Calculated properties

Task: estimate the r²SCAN result for yttrium pyrogermanate (C2/m).
Answer: theoretical density 4.648 g/cm³, average nearest-neighbor distance 1.841 angstrom, lattice parameter a 7.005 angstrom, b-axis lattice constant 9.148 angstrom, c 4.962 angstrom and conventional-cell β 102.1 degrees

Q: What does TASK give for the chalcopyrite-ordered Ga2AsSb(110) surface (8.4 Å film)?
A: The calculated smallest direct gap is 1.814 eV.
In experiments on bulk GaAs0.5Sb0.5 (alloy, F-43m), the band gap is 0.81 eV.

Task: estimate the r²SCAN result for the Ba8Mg(100) surface (I4/mmm) (14.2 Å film).
Answer: average nearest-neighbor distance 4.040 angstrom, film thickness (nucleus to nucleus) 12.53 angstrom and minimum nearest-neighbour distance 3.904 angstrom

Task: estimate the r²SCAN result for a neutral vacant germanium site (site 1 of 4) in SnGe (R3m) (32-atom cell).
Answer: electronic density of states near the Fermi level (within about 0.4 eV) 0.164 states/eV per atom

Q: What does GGA-PBEsol give for the (10-10) surface of CdZn2S3 (P31m) (5.8 Å film)?
A: The CBM depth below vacuum is 3.70 eV.

Q: What does PET-OMAD-S (machine-learned potential) give for the (110) surface of Nb3W2Mo (P4mm) (6.8 Å film)?
A: The specific surface energy is 2.80 J m⁻².

Q: What does r²SCAN give for Zr6RuSe2 (P-62m)?
A: The average volume per atom is 19.9 Å3/atom.

Task: estimate the r²SCAN result for the Y6Al2O(111) surface (Fm-3m) (21.8 Å film).
Answer: specific surface energy 1.15 J m⁻²

Task: estimate the vdW-DF2 result for cadmium replacing zinc in Ba4AgZn (P4/mmm) (1 in 4) (remark: doubtful: it includes the strain energy of another functional's geometry).
Answer: substitutional energy -0.09 eV

Q: What does r²SCAN give for copper replacing platinum in La3Pt2Zn4 (C2/m) (1 in 6)?
A: The substitutional energy is 2.04 eV.

Task: estimate the GGA-PBEsol result for the RhPt3(100) surface (I4/mmm) (7.8 Å film).
Answer: electron work function 5.60 eV

Task: estimate the optB86b-vdW result for gallium replacing tin in a sheet of ZrSnSe4 (25% Ga).
Answer: electronic density of states near the Fermi level (within about 0.4 eV) 0.389 states/eV per atom

Q: What does TASK give for the Si2CGe(110) surface (Fmm2) (4.9 Å film)?
A: The E_vac − E_VBM is 5.00 eV.

Task: estimate the r²SCAN+rVV10 result for a neutral Ti-on-Ag antisite (site 2 of 2) in K2Ag2TiSe4 (C222) (36-atom cell).
Answer: calculated largest gap near EF 0.768 eV and calculated HOMO-LUMO gap 0.545 eV

Q: What does AM05 give for sulfur replacing oxygen (site 3 of 3) in double perovskite Sr2InSbO6 (1 in 24) (remark: doubtful: it includes the strain energy of another functional's geometry)?
A: The substitutional energy is 3.36 eV.

Q: What does HSE give for the UReB4(010) surface (Cmmm) (4.6 Å film) (remark: doubtful: it includes the strain energy of another functional's geometry)?
A: The specific surface energy is 3.00 J m⁻².

Q: What does LDA give for the (110) surface of NbNiSn (F-43m) (8.4 Å film) (remark: doubtful)?
A: The electronic density of states near the Fermi level (within about 0.2 eV) is 0.598 states/eV per atom.

Q: What does SCAN give for hafnium replacing titanium in Be12Ti (I4/mmm) (1 in 4)?
A: The electronic density of states near the Fermi level (within about 0.4 eV) is 0.189 states/eV per atom.

Task: estimate the HISS+SOC result for the HgZn4S3Se2(010) surface (Imm2) (7.9 Å film).
Answer: CBM depth below vacuum 3.75 eV

Q: What does TASK give for a neutral Cl vacancy in BrCl (Cmcm) (32-atom cell)?
A: The calculated largest gap near EF is 2.221 eV and the calculated HOMO-LUMO gap is 0.000 eV.

Task: estimate the r²SCAN result for the LiTl(110) surface (Pm-3m) (21.7 Å film) (remark: doubtful).
Answer: electronic density of states near the Fermi level (within about 0.2 eV) 0.302 states/eV per atom

Q: What does GGA-PBEsol give for the Sr5AgZn4(101) surface (P4/mmm) (14.9 Å film)?
A: The electron work function is 3.06 eV.

Q: What does r²SCAN give for Ga12Al6O2N13As3 (Cm) (close pair)?
A: The closest separation of the O atom pair is 3.544 angstrom.

Task: estimate the r²SCAN result for a neutral vacant hydrogen site in HCoO2 (R-3m) (64-atom cell).
Answer: net spin magnetization integrated over the cell 1 Bohr magnetons

Q: What does HSE give for strontium replacing barium (8-fold site) in tribarium silicate (I4/mcm) (1 in 12)?
A: The calculated largest gap near EF is 4.979 eV and the calculated HOMO-LUMO gap is 4.979 eV.

Q: What does r²SCAN give for the neutral hydrogen interstitial in La2ScZn (P4mm) (32-atom cell, from the pure elements)?
A: The E_form is -0.91 eV.

Task: estimate the r²SCAN result for RbCo2Se2 (I4/mmm).
Answer: magnetic moment per atom 0.81 μB/atom

Q: What does HISS+SOC give for the (10-10) surface of CaLa2ZrO6 (R-3) (3.4 Å film)?
A: The E_vac − E_VBM is 5.85 eV.

Task: estimate the BLYP result for iridium replacing ruthenium in YRu2Ga2B (P4/mmm) (1 in 8).
Answer: electronic density of states near the Fermi level (within about 0.4 eV) 0.361 states/eV per atom

Task: estimate the GGA-PBEsol result for a neutral As vacancy (next to 3 Ga and 1 In) in In5Ga2P5As2 (Cm) (42-atom cell) (remark: doubtful: it relaxed to a cell whose proportions differ from the given one's by over 8%).
Answer: net spin magnetization integrated over the cell 0.280 Bohr magnetons and largest on-site spin moment 0.027 Bohr magnetons

Q: What does GGA-PBEsol give for the MgCd4O5(100) surface (I-4) (15.7 Å film)?
A: The E_vac − E_VBM is 5.74 eV.

Q: What does SevenNet-l3i5 (machine-learned potential) give for SrAg2GeS4 (Pmn2_1)?
A: The modulus of rigidity (Hill average) is 8.98 GPa, the E_Hill is 25.19 GPa, the ν_VRH is 0.402, the longitudinal sound velocity vl (polycrystalline) is 3.624 km s⁻¹, the aggregate shear-wave velocity VS is 1.468 km s⁻¹ and the Debye temperature from elastic constants is 169.0 K.